Simulation summary

Within mBEEF, RuAl (P4mm) is found to have an electronic density of states near the Fermi level (within about 0.2 eV) of 0.661 states/eV per atom. Within WC, alpha′-Ag3In (Pm-3m) is found to have an electronic density of states near the Fermi level (within about 0.2 eV) of 0.296 states/eV per atom and an average Fermi velocity of 12.21 10⁵ m/s. Within r2SCAN meta-GGA, W3Si4 (I4/mmm, #139) (shear strain of +2.25% between the [110] and [001] directions) is found to have an electronic density of states near the Fermi level (within about 0.2 eV) of 0.170 states/eV per atom, an energy relative to the unstrained structure of 4.952 meV per atom and a shear stress of 5.138 GPa. Within r²SCAN+rVV10, SrHg2Mg2 (I4/mmm, #139) is found to have an electronic density of states near the Fermi level (within about 0.2 eV) of 0.516 states/eV per atom. Within HSE06 hybrid DFT, TiWCN (I41md, #109) is found to have an electronic density of states near the Fermi level (within about 0.2 eV) of 0.403 states/eV per atom. Within DFT (PBEsol), YScCTe (P-3m1, #164) is found to have an electronic density of states near the Fermi level (within about 0.2 eV) of 0.262 states/eV per atom, a Hill shear modulus of 60.21 GPa, a modulus of elasticity (Hill average) of 150.5 GPa, an elastic stiffness coefficient c11 of 164.2 GPa, an elastic stiffness coefficient c12 of 54.04 GPa and an elastic stiffness coefficient c13 of 71.47 GPa. YAu2Si2 (I4/mmm, #139) was studied in DFT-LDA, where its electronic density of states near the Fermi level (within about 0.2 eV) equals 0.240 states/eV per atom. Within HSE12s, MgZr2Sn (P4/mmm, #123) is found to have an electronic density of states near the Fermi level (within about 0.2 eV) of 0.681 states/eV per atom and an average Fermi velocity of 4.375 10⁵ m/s. α-ZrSi was studied in OFR2, where its electronic density of states near the Fermi level (within about 0.2 eV) equals 0.253 states/eV per atom. Ba2MgCu (R3m, #160) was studied in DFT (PBEsol), where its electronic density of states near the Fermi level (within about 0.2 eV) equals 0.871 states/eV per atom, its average Fermi velocity equals 3.697 10⁵ m/s, its Hill shear modulus equals 3.96 GPa, its modulus of elasticity (Hill average) equals 10.82 GPa, its elastic stiffness coefficient c11 equals 23.10 GPa and its elastic stiffness coefficient c12 equals 17.80 GPa. Within DFT-LDA, Mo3CuAl2 (Amm2) is found to have an electronic density of states near the Fermi level (within about 0.2 eV) of 0.767 states/eV per atom. Within MS2, Mo2WAl (P4/mmm, #123) is found to have an electronic density of states near the Fermi level (within about 0.2 eV) of 0.894 states/eV per atom and an average Fermi velocity of 3.323 10⁵ m/s. Within DFT (PBEsol), TaW2ReP4 (P-6m2, #187) is found to have an electronic density of states near the Fermi level (within about 0.2 eV) of 0.456 states/eV per atom, a Hill shear modulus of 130.4 GPa, a modulus of elasticity (Hill average) of 333.0 GPa, an elastic stiffness coefficient c11 of 346.9 GPa, an elastic stiffness coefficient c12 of 160.0 GPa and an elastic stiffness coefficient c13 of 191.8 GPa. Within LDA (VWN), SrIr3B2 (P6/mmm, #191) (fixed BaIr3B2 cell) is found to have an electronic density of states near the Fermi level (within about 0.2 eV) of 0.181 states/eV per atom. Within vdW-DF-cx, SnGe4 (Imma, #74) is found to have an electronic density of states near the Fermi level (within about 0.2 eV) of 0.048 states/eV per atom. Within DFT (PBEsol), Ca2Cu2In (Immm, #71) (fixed Ba2Cu2In cell) is found to have an electronic density of states near the Fermi level (within about 0.2 eV) of 0.489 states/eV per atom. NbAl (Fd-3m, #227) was studied in vdW-DF2, where its electronic density of states near the Fermi level (within about 0.2 eV) equals 0.769 states/eV per atom and its average Fermi velocity equals 3.875 10⁵ m/s. Ti2RuSi2 (Immm, #71) was studied in DFT (PBEsol), where its electronic density of states near the Fermi level (within about 0.2 eV) equals 0.655 states/eV per atom, its Hill shear modulus equals 96.44 GPa, its modulus of elasticity (Hill average) equals 246.5 GPa, its VRH Poisson's ratio equals 0.278, its polycrystalline longitudinal sound velocity equals 7.346 km s⁻¹ and its polycrystalline shear wave velocity equals 4.074 km s⁻¹. VIr (Pm-3m) was studied in DFT-LDA, where its electronic density of states near the Fermi level (within about 0.2 eV) equals 2.094 states/eV per atom, its average Fermi velocity equals 2.741 10⁵ m/s, its spin polarisation near the Fermi level equals 14.84 % and its maximum local spin moment equals 0.748 μB. VSeTe (C2/m, #12) was studied in rev-vdW-DF2, where its electronic density of states near the Fermi level (within about 0.2 eV) equals 0.676 states/eV per atom, its spin polarisation near the Fermi level equals -9.27 % and its maximum local spin moment equals 0.797 μB. Within OFR2, L10 MnRh is found to have an electronic density of states near the Fermi level (within about 0.2 eV) of 0.745 states/eV per atom, an average Fermi velocity of 3.952 10⁵ m/s, a spin polarisation near the Fermi level of 82.53 % and a maximum local spin moment of 3.523 μB. Experiment gives it an ordered moment of 2.3 μB (tetragonal CuAu (L1_0) type, for Mn, 77 K, neutron diffraction). Within BLYP, CsCo2P2 (I4/mmm, #139) is found to have an electronic density of states near the Fermi level (within about 0.2 eV) of 0.688 states/eV per atom. Ru8Ga (I4/mmm, #139) was studied in r2SCAN meta-GGA, where its electronic density of states near the Fermi level (within about 0.2 eV) equals 0.778 states/eV per atom. Within PBEsol+D3(BJ), CaCd3Al (I4mm, #107) (under 2 GPa) is found to have an electronic density of states near the Fermi level (within about 0.2 eV) of 0.464 states/eV per atom.